## zirconium(IV) sulfide (ZrS<sub>2</sub>) in P6<sub>3</sub>mc
LDA results
mean atomic volume: 21.2 Å³/atom

## Rb2H2Te in C2/c, +1.6% biaxial strain in the (100) plane
mBEEF results
mean atomic volume: 32.2 Å³/atom

## KAgC<sub>2</sub> in P4/mmm
PBEsol results
remark: doubtful: it relaxed to a cell whose proportions differ from the given one's by over 8%
mean atomic volume: 23.5 Å³/atom

## Pt<sub>5</sub>GaP in P4/mmm, under uniaxial strain of -1.5% in the [110] direction
rMS-RPBEl results
mean atomic volume: 14.8 Å³/atom

## V<sub>2</sub>GaN in R-3m
r2SCAN+D3(BJ)-ATM results
mean atomic volume: 11.6 Å³/atom

## ScTl<sub>2</sub>InCl<sub>6</sub> in R3, under uniaxial strain of -1.5% in the [1-100] direction
MACE-MPA-0 (machine-learned potential) results
mean atomic volume: 33.9 Å³/atom

## SrAuZn<sub>3</sub> in Fmm2
HSE12+SOC results
mean atomic volume: 21.3 Å³/atom

## Ti<sub>4</sub>SiO in P2/m
MACE-MPA-0 (machine-learned potential) results
mean atomic volume: 14.1 Å³/atom

## AlGa4N3O3 in Pmm2
MS0 results
mean atomic volume: 12.1 Å³/atom

## Na<sub>2</sub>BaS<sub>2</sub> in I4/mmm
HSE06 results
mean atomic volume: 24.7 Å³/atom

## LiCdInSe<sub>3</sub> in P1
sX-LDA results
mean atomic volume: 25.8 Å³/atom

## TaSi<sub>5</sub>C<sub>6</sub> in P3m1
r2SCAN results
mean atomic volume: 11.0 Å³/atom